First-principles data

r2SCAN+rVV10 predicts that the band of the bend of CH bonded to two C and Hf (mixed with the C-C stretch of CH bonded to two C and Hf; the highest in wavenumber of 6 such; 2 modes per cell) at the reacting site after the step O-H* + O-Hf(C5H5)(NMe2)2* → (O)2Hf(C5H5)(NMe2)* + HNMe2 (earlier: HfCp(NMe2)3 binds at O-H and loses NMe2 as HNMe2) on amorphous SiO$_{2}$ with a surface OH density of 4.1 nm⁻² (cell area 1.5 nm²) (remark: one small patch, and a learned potential made the glass; the product may have lower forms) has a relative contribution of the named vibration to the band of 49 %.

r2SCAN+rVV10 predicts that the band of the twist of CH2 bonded to C and Si (mixed with the rock of CH3 bonded to C; the higher in wavenumber of 2 such; one mode per cell) at the reacting site after the step Si-H* + Si(nPr)(OMe)3 → Si-Si(nPr)(OMe)2* + MeOH on 2×1-reconstructed (100) face of silicon with one hydrogen atom chemisorbed on every dimer atom (cell area 1.2 nm²) (remark: the product may have lower forms) has a relative contribution of the named vibration to the band of 36 %.